DFT results

When ZnGa4As4S (space group R3m) is calculated with HSE06, the calculated least direct gap is 1.50 eV.

When the (31-1) surface of Zr8N5 (space group C2/m) is calculated with r2SCAN, the surface energy is 2.23 J/m².